Calculated properties

Formula; Case; Functional; ECN(Si); Average bond length of Si [Å]; ECN(Zr); Average bond length of Zr [Å]; ECN(Ce); Average bond length of Ce [Å]
polar o-ZrO2 co-doped on the cation sublattice with Si (3.12%) and Ce (3.12%); stress-free, one quasi-random Zr30SiCeO64 cell; r2SCAN+rVV10; 5.3; 1.822; 6.6; 2.140; 6.7; 2.259